First-principles data

At the r²SCAN+rVV10 level, the reaction Si-CH3 + HCl → Si-Cl + CH4 of one molecule with one Si-CH3 bond in hydrogenated amorphous silicon carbide (SiC:H) with 42% H (modelled as Si40C44H60) (at one 1.89 Å bond picked as typical, with the attacked Si bonded to 3 C and 1 Si, and the leaving C to 3 H and 1 Si at angles of 107°, 107° and 119° to the bond, in the product) (remark: the glass is a bond-switching model) shows a Bader charge of the attacked Si of 1.94 e and a Bader charge of the molecule's Cl of -0.78 e. At the r²SCAN+rVV10 level, the reaction Si-O + H2O → Si-OH + H-O of one molecule with one Si-O bond in porous organosilicate glass (SiCOH) with two methyl groups to three Si (modelled as Si27C18O45H54) (at one 1.62 Å bond picked as typical, with the attacked Si bonded to 3 O and 1 C, and the leaving O to 2 Si at an angle of 141° to the bond, in the product) (remark: the glass is a bond-switching model) shows a Bader charge of the attacked Si of 3.14 e, a Bader charge of the leaving O of -1.47 e, a Bader charge of the molecule's O of -1.44 e and a Bader charge of the transferred H of 0.65 e.